DFT results

Task: estimate the r2SCAN result for orthorhombic CsRbCdGe [Amm2, #38].
Answer: ⟨q_Bader⟩(Cs) 0.65 e, ⟨q_Bader⟩(Rb) 0.72 e, ⟨q_Bader⟩(Cd) -0.24 e and ⟨q_Bader⟩(Ge) -1.13 e

Task: estimate the r2SCAN result for rhombohedral Cs₂RbSnF₆ [R3̄m, #166].
Answer: first-neighbor distance r(Sn–F) 1.97 angstrom, first-neighbor distance r(Rb–F) 2.67 angstrom and first-neighbor distance r(Cs–F) 2.87 angstrom

Q: What does r2SCAN give for monoclinic CoPd₂Se₄ [C2/m, #12]?
A: The first-neighbor distance r(Co–Se) is 2.40 angstrom and the first-neighbor distance r(Pd–Se) is 2.52 angstrom.

Q: What does r2SCAN give for BaMgSn [P63/mmc]?
A: The formation enthalpy is -0.63 eV atom⁻¹.

Q: What does r2SCAN give for tetragonal MgRu₄Sn₆ [I4̄2m, #121]?
A: The (ρλ)_max (worst transport axis) is 90.1 ×10⁻¹⁶ Ω m².

Q: What does r2SCAN+SOC give for trigonal Ba₂Cd₂O₂TeS [P3m1, #156]?
A: The spin-splitting energy ΔE (VB) is 0.00 meV and the SOC-induced conduction-band spin splitting is 0.00 meV.

Q: What does r2SCAN give for triclinic Sc₁₃Al₂ [P1̄, #2]?
A: The N_3d(EF) of Sc in states/(eV·Sc atom) is 0.96 and the N_3p(EF) of Al in states/(eV·Al atom) is 0.29.

Q: What does r2SCAN shifted to the HSE06 gap give for Rb2LiPuF6 [Fm-3m]?
A: The long-wavelength refractive index is 1.49, the electronic dielectric constant is 2.22, the optical constant n at 589 nm is 1.50, the Abbe coefficient is 81, the photon energy hν at the 1 per micron onset of direct absorption is 4.47 eV and the theoretical energy difference ΔE (absorption onset minus band gap) is 0.42 eV.